* Cu(111) (clean surface), surface Cu atom (bonded to H and 9 Cu; 0.1 Å above the adsorbate-free surface's top heavy atom) beside intact adsorbed SiH(NMe2)3, adsorbed at an areal density of 1.14/nm²: RPBE ΔSCF on r2SCAN+rVV10 geometries (remark: its lab check passed, but had no case like this) BE(Cu 2p3/2) relative to the Fermi edge with single-line experimental calibration 932.78 eV, E$_B$(Cu 2p3/2) − E$_B$(substrate Cu 2p3/2) -0.03 eV